According to PBEsol, a neutral Cu antisite on the Al site (next to 8 Al, 1 Cu and 5 Ni) in Ni<sub>2</sub>CuAl<sub>3</sub> (space group P4mm, no. 99) (24 atoms per supercell) has a mean outward displacement of first-shell atoms from the defect site of -0.023 Å and a maximum host-atom displacement of 0.111 Å.
At the PET-OMat-S (machine-learned potential) level, a neutral La vacancy in LaB<sub>4</sub>C<sub>2</sub> (space group P4/mmm, no. 123) (vs. pure elements, 28 atoms/cell) shows an E<sub>f</sub> of 1.32 eV.
According to PBEsol, the (100) surface plane of AuCuSn<sub>8</sub> (space group C222, no. 21) (9.7 Å thick) has an E<sub>surf</sub> of 0.67 J/m2.
According to r2SCAN, the (001) surface plane of TiCoSi (space group Pnma, no. 62) (10.3 Å thick) has a density of states N(E) averaged over approximately E<sub>F</sub> ± 0.2 eV of 0.984 states/eV per atom.